At the HSE06+D3(BJ) level, C7H8N4S (P21) shows a formation energy of -0.05 eV atom⁻¹.